DFT results

At the DFT (PBEsol) level, monoclinic Pt2Sn3 (P2_1/m) (-1.5% biaxial strain in the (010) plane) shows a density of states within about 0.2 eV of the Fermi energy of 0.340 states/eV per atom, an energy difference ΔE with respect to the unstrained lattice of 2.421 meV atom⁻¹ and an average in-plane normal stress (+ tensile, − compressive) of -1.082 GPa.
At the EAM (force field) level, tetragonal CoNi4Pt3 (P4/mmm) shows a G_H of 54.40 GPa, an isotropic Young's modulus in the Voigt–Reuss–Hill (VRH) scheme of 149.2 GPa, a C11 of 281.5 GPa, a C12 of 139.4 GPa, a C13 of 177.4 GPa and a C33 of 204.0 GPa.
According to SevenNet-0 (machine-learned potential), tetragonal Co2Fe5Pd (I-4m2) (+0.5% biaxial strain in the (001) plane) (remark: doubtful: it relaxed to a cell whose proportions differ from the given one's by over 8%) has an energy difference ΔE with respect to the unstrained lattice of 0.247 meV atom⁻¹ and an average in-plane normal stress (+ tensile, − compressive) of 0.694 GPa.
According to EV93, orthorhombic B4V3 (Immm) has a density of states within about 0.2 eV of the Fermi energy of 0.409 states/eV per atom.